{"formula": "Mo2AlGe3", "sg": "P1", "xc": "r²SCAN", "atomic volume [Å3/atom]": 14.9}
{"formula": "KLiUBr6", "sg": "P-31c", "xc": "r2SCAN+U", "calculated smallest direct gap [eV]": 1.80, "calculated Eg (with SOC) [eV]": 1.43}